DFT results

1. Ni7Ga3 (space group C2/m): r2SCAN (remark: the magnetic order is undecided) net magnetic moment μ 0.00 μB/atom
2. Pr3CoC4 (space group C2/m), neutral C vacancy, C-rich: r2SCAN formation enthalpy 1.83 eV